First-principles data

| Formula | Symmetry | Method | Bulk elastic modulus [GPa] |
|---|---|---|---|
| ZrAg$_2$Te$_3$ | C2/m, #12 | r2SCAN+rVV10 | 41 |